## bare GaN(10$\bar{1}$0) surface, surface Ga atom (bonded to 3 N, and to N of the adsorbate; level with the adsorbate-free surface's top heavy atom) beside intact adsorbed pyridine, at a coverage of 1.01/nm²
HSE06 ΔSCF on r2SCAN+rVV10 geometries results
remark: its lab check passed, but had no case like this; its calibration, in a metal, may not carry over
BE(Ga 2p3/2) relative to E$_{vac}$ of the surface prior to adsorption (single-line experimental calibration): 1121.89 eV

## bare β-Ga2O3(010), surface Ga atom (bonded to 3 O, and to C of the adsorbate; 0.1 Å above the adsorbate-free surface's top heavy atom) beside reacted AlMe2Cl (split into CH3AlCl (on Ga and O) and CH3 (on Ga)), coverage 0.73 per nm²
r2SCAN ΔSCF on r2SCAN+rVV10 geometries results
remark: its lab check passed, but had no case like this; the surface is metastable, as it has a lower form; its calibration, in a metal, may not carry over; other products may be lower
BE(Ga 2p3/2) relative to E$_{vac}$ of the surface prior to adsorption (single-line experimental calibration): 1122.84 eV